Q: What does ωB97M-V/SMD//B3LYP-D4 give for the wet-etch step in which H3PO4 in water breaks the In-N bond of the InN cluster model InCl2(H2O)-NHIn(OH)2(H2O) (3 further explicit waters, etchant at 1 mol/L, a path on which the metal first binds the new group) (remark: this method missed its lab check; includes the metal's uptake of water; the metal may hold too few waters; forms with a further bridge, which can be much lower, were left out)?
A: The electronic energy of the product complex relative to the separated reactants is -180.6 kJ/mol.

Q: What does ωB97M-V/SMD//B3LYP-D4 give for rupture of the silicon–carbon bond of the low-k organosilicate model compound Si(OH)2F-CH3 by the NH2O⁻ anion in an aqueous medium (3 further explicit waters, etchant at 1 mol/L, associative path) (remark: this method missed its lab check)?
A: The electronic energy of the product complex relative to the separated reactants is -176.5 kJ/mol.

Task: estimate the ωB97M-V/SMD//B3LYP-D4 result for the aqueous cleavage of the Si-N bond of Si(OSi(OH)3)(OH)2-NHSiH3 (a cluster model of nitride with silica on it) by HO2⁻ (keeping its O-O bond) (3 further explicit waters, etchant at 1 mol/L, associative path) (remark: this method missed its lab check).
Answer: electronic energy of the product complex relative to the separated reactants -108.1 kJ/mol

Task: estimate the ωB97M-V/SMD//B3LYP-D4 result for the HF-assisted oxidation by H2O2 in water of the Si-Ge bond in a SiH(OH)2-GeH3 cluster representing SiGe (3 further explicit waters, etchant at 1 mol/L, its parts already together, multistep oxidation) (remark: this method missed its lab check).
Answer: electronic energy of the product complex relative to the separated reactants -525.6 kJ/mol

Q: What does ωB97M-V/SMD//B3LYP-D4 give for the aqueous oxidation of the Ge-Si bond of Ge(OH)2-Si on an edge of a ten-atom cage cut from silicon and capped with H, as on a (100) face, with Si elsewhere (a cluster model of SiGe) by H2O2 (3 further explicit waters, etchant at 1 mol/L, multistep oxidation) (remark: this method missed its lab check)?
A: The electronic energy of the product complex relative to the separated reactants is -486.2 kJ/mol.

Task: estimate the ωB97M-V/SMD//B3LYP-D4 result for the aqueous cleavage of the Si-O bond of Si(OH)3-OH by HF (4 further explicit waters, etchant at 1 mol/L, associative path) (remark: this method missed its lab check).
Answer: electronic energy of the product complex relative to the separated reactants -70.9 kJ/mol

Q: What does ωB97M-V/SMD//B3LYP-D4 give for the aqueous cleavage of the Si-H bond of Si-H at a corner of a ten-atom cage cut from silicon and capped with H, as on a (111) face (a cluster model of silicon) by water (helped by NH3) (3 further explicit waters, etchant at 1 mol/L, associative path) (remark: this method missed its lab check)?
A: The electronic energy of the product complex relative to the separated reactants is -52.9 kJ/mol.